Computed values

r2SCAN with HSE06 band edges gives the point defect V_Y in rhombohedral YOF in R3̄m a ZPL energy for electron capture by the -2 charge state of 4.48 eV, a structural relaxation energy after a defect of charge -2 captures an electron of 1.36 eV, an average vibrational quantum for electron capture by a centre of charge -2 of 45 meV, a lower bound on the HR factor for electron capture at charge -2 of 30.4, a classical energy barrier to non-radiative electron capture by the defect in charge state -2 of 1.79 eV and a free-to-bound emission peak (radiative electron capture, initial q = -2) of 3.12 eV.
HSE06 predicts that the point defect La_Ba in BiMgBa₂Sb in Cmc2₁ (4a site at (0, 0.03, 0)) (remark: further charges may be stable) has an ε(+1/0) − E_v of 1.18 eV and an E_c − ε(+1/0) of 0.02 eV.
r2SCAN+rVV10 with HSE06 band edges gives the point defect Biᵢ in Bi₄Cu₃La₃ in I4̄3d (at the defect's most favorable μ limit) a formation energy with the Fermi level at midgap of 3.85 eV.
DD-RSH-CAM predicts that Cs vacancy in Cs2Ac2ZrSe6 in C2/m (remark: further charges may be stable) has an ε(+1/-1) − E_v of 0.91 eV and an E_c − ε(+1/-1) of 2.46 eV.